r²SCAN predicts that hexagonal ZrBeB in P-6m2, #187 (spin-orbit: if heavy) has a r2SCAN resistivity of a square wire of width 8 nm at room temperature, including any spin-orbit correction of 22.9 μΩ·cm.

r²SCAN predicts that Cu8Al in I4/mmm (spin-orbit: if heavy) has a r2SCAN resistivity of a square wire of width 8 nm at room temperature, including any spin-orbit correction of 10.8 μΩ·cm.

r²SCAN gives tetragonal Y5As4Se in I4/m, #87 (spin-orbit: if heavy) a r2SCAN resistivity of a square wire of width 8 nm at room temperature, including any spin-orbit correction of 39.8 μΩ·cm.

r²SCAN predicts that cubic LiNiGa2 in Fm-3m, #225 (spin-orbit: if heavy) has a r2SCAN resistivity of a square wire of width 8 nm at room temperature, including any spin-orbit correction of 17.1 μΩ·cm.

r²SCAN predicts that Sc3TiN4 in Cmmm has a r2SCAN resistivity of a square wire of width 8 nm at room temperature, including any spin-orbit correction of 26.7 μΩ·cm, an electron transport relaxation time τtr at room temperature (Drude model, r2SCAN, incl. any SOC correction) of 14.9 fs, a Ziman resistivity ρe-ph at T = 77 K (r²SCAN plus SOC correction, if any) of 0.73 μΩ·cm, a r2SCAN plasma energy including any spin-orbit correction of 4.69 eV, a temperature coefficient of the phonon-limited resistivity at room temperature (r2SCAN, with any spin-orbit correction) of 0.494 % per K and a resistivity anisotropy ρ_max/ρ_min (r2SCAN, with any spin-orbit correction) of 1.18.

r²SCAN predicts that hexagonal Ti5Ge3 in P63/mcm, #193 has a r2SCAN resistivity of a square wire of width 8 nm at room temperature, including any spin-orbit correction of 45.0 μΩ·cm, an electron transport relaxation time τtr at room temperature (Drude model, r2SCAN, incl. any SOC correction) of 15.4 fs, a phonon-limited electrical resistivity at 77 K from the Ziman formula of 6.81 μΩ·cm, a r2SCAN plasma energy including any spin-orbit correction of 2.38 eV, a temperature coefficient of the phonon-limited resistivity at room temperature (r2SCAN, with any spin-orbit correction) of 0.381 % per K and a resistivity anisotropy ρ_max/ρ_min (r2SCAN, with any spin-orbit correction) of 2.09.

r²SCAN gives Li3Pd4Be16Al in I-42m a r2SCAN resistivity of a square wire of width 8 nm at room temperature, including any spin-orbit correction of 39.6 μΩ·cm, an electron transport relaxation time τtr at room temperature (Drude model, r2SCAN, incl. any SOC correction) of 22.2 fs, a Ziman resistivity ρe-ph at T = 77 K (r²SCAN plus SOC correction, if any) of 0.78 μΩ·cm, a r2SCAN plasma energy including any spin-orbit correction of 3.85 eV, a phonon-limited temperature coefficient of resistivity α (300 K) of 0.512 % per K and a resistivity anisotropy ρ_max/ρ_min (r2SCAN, with any spin-orbit correction) of 1.04.

r²SCAN gives Sr2BeAl in R3m (spin-orbit: if heavy) a r2SCAN resistivity of a square wire of width 8 nm at room temperature, including any spin-orbit correction of 44.3 μΩ·cm.

r²SCAN predicts that Ca3N in R-3c (spin-orbit: if heavy) has a r2SCAN resistivity of a square wire of width 8 nm at room temperature, including any spin-orbit correction of 18.1 μΩ·cm.

r²SCAN gives Ti4ON3 in Pm-3m a r2SCAN resistivity of a square wire of width 8 nm at room temperature, including any spin-orbit correction of 32.2 μΩ·cm, a Drude relaxation time at room temperature of 3.1 fs, a Ziman resistivity ρe-ph at T = 77 K (r²SCAN plus SOC correction, if any) of 3.14 μΩ·cm, an intraband plasma energy at the r2SCAN level of 7.65 eV, a temperature coefficient of the phonon-limited resistivity at room temperature (r2SCAN, with any spin-orbit correction) of 0.395 % per K and a resistivity anisotropy ρ_max/ρ_min (r2SCAN, with any spin-orbit correction) of 1.00.

r²SCAN predicts that Pd6Ag5Zn in Immm has a r2SCAN resistivity of a square wire of width 8 nm at room temperature, including any spin-orbit correction of 21.7 μΩ·cm, a Drude relaxation time at room temperature of 58.2 fs, a Ziman resistivity ρe-ph at T = 77 K (r²SCAN plus SOC correction, if any) of 0.50 μΩ·cm, an intraband plasma energy at the r2SCAN level of 5.65 eV, a temperature coefficient of the phonon-limited resistivity at room temperature (r2SCAN, with any spin-orbit correction) of 0.350 % per K and a resistivity anisotropy ρ_max/ρ_min (r2SCAN, with any spin-orbit correction) of 1.07.

r²SCAN predicts that tetragonal YZrAl6 in P4/mmm, #123 (spin-orbit: if heavy) has a r2SCAN resistivity of a square wire of width 8 nm at room temperature, including any spin-orbit correction of 29.6 μΩ·cm.

r²SCAN gives monoclinic YZr5N4 in C2/m, #12 a r2SCAN resistivity of a square wire of width 8 nm at room temperature, including any spin-orbit correction of 39.0 μΩ·cm, an electron transport relaxation time τtr at room temperature (Drude model, r2SCAN, incl. any SOC correction) of 9.5 fs, a Ziman resistivity ρe-ph at T = 77 K (r²SCAN plus SOC correction, if any) of 5.27 μΩ·cm, a r2SCAN plasma energy including any spin-orbit correction of 3.14 eV, a temperature coefficient of the phonon-limited resistivity at room temperature (r2SCAN, with any spin-orbit correction) of 0.420 % per K and an electrical resistivity anisotropy ratio (max/min) of 3.68.

r²SCAN predicts that hexagonal Sc2BeSi3 in P6/mmm, #191 (spin-orbit: if heavy) has a r2SCAN resistivity of a square wire of width 8 nm at room temperature, including any spin-orbit correction of 47.5 μΩ·cm.

r²SCAN predicts that trigonal Ti4Al2CO in P-3m1, #164 has a r2SCAN resistivity of a square wire of width 8 nm at room temperature, including any spin-orbit correction of 42.0 μΩ·cm, an electron transport relaxation time τtr at room temperature (Drude model, r2SCAN, incl. any SOC correction) of 16.7 fs, a Ziman resistivity ρe-ph at T = 77 K (r²SCAN plus SOC correction, if any) of 2.95 μΩ·cm, a r2SCAN plasma energy including any spin-orbit correction of 2.81 eV, a temperature coefficient of the phonon-limited resistivity at room temperature (r2SCAN, with any spin-orbit correction) of 0.424 % per K and a resistivity anisotropy ρ_max/ρ_min (r2SCAN, with any spin-orbit correction) of 5.17.

r²SCAN gives rhombohedral Sc4ZnAl3 in R-3m, #166 a r2SCAN resistivity of a square wire of width 8 nm at room temperature, including any spin-orbit correction of 39.3 μΩ·cm, an electron transport relaxation time τtr at room temperature (Drude model, r2SCAN, incl. any SOC correction) of 22.6 fs, a Ziman resistivity ρe-ph at T = 77 K (r²SCAN plus SOC correction, if any) of 2.28 μΩ·cm, a r2SCAN plasma energy including any spin-orbit correction of 3.49 eV, a phonon-limited temperature coefficient of resistivity α (300 K) of 0.379 % per K and a resistivity anisotropy ρ_max/ρ_min (r2SCAN, with any spin-orbit correction) of 1.06.

r²SCAN predicts that Sc3Si5 in P-62m (spin-orbit: if heavy) has a r2SCAN resistivity of a square wire of width 8 nm at room temperature, including any spin-orbit correction of 64.3 μΩ·cm.

r²SCAN gives tetragonal ScZrN2 in P4/nmm, #129 (spin-orbit: if heavy) a r2SCAN resistivity of a square wire of width 8 nm at room temperature, including any spin-orbit correction of 25.7 μΩ·cm.

r²SCAN predicts that orthorhombic La3Ni4P4 in Immm, #71 has a r2SCAN resistivity of a square wire of width 8 nm at room temperature, including any spin-orbit correction of 93.4 μΩ·cm, an electron transport relaxation time τtr at room temperature (Drude model, r2SCAN, incl. any SOC correction) of 6.3 fs, a phonon-limited electrical resistivity at 77 K from the Ziman formula of 29.56 μΩ·cm, a r2SCAN plasma energy including any spin-orbit correction of 2.38 eV, a temperature coefficient of the phonon-limited resistivity at room temperature (r2SCAN, with any spin-orbit correction) of 0.345 % per K and a resistivity anisotropy ρ_max/ρ_min (r2SCAN, with any spin-orbit correction) of 5.32.

r²SCAN gives monoclinic Sc5Si2S3 in C2/m, #12 (spin-orbit: if heavy) a r2SCAN resistivity of a square wire of width 8 nm at room temperature, including any spin-orbit correction of 37.9 μΩ·cm.

r²SCAN predicts that tetragonal Nb2Si3As in P4mm, #99 (spin-orbit: if heavy) has a r2SCAN resistivity of a square wire of width 8 nm at room temperature, including any spin-orbit correction of 40.5 μΩ·cm.